Computed values

Co$_3$Fe (space group No. 187) was studied in RPBE (remark: doubtful: it includes the strain energy of another functional's geometry), where its formation enthalpy equals 0.06 eV/atom.
BaSrZrTiO$_6$ (space group No. 25) was studied in DFT (LDA), where its formation enthalpy equals -3.61 eV/atom.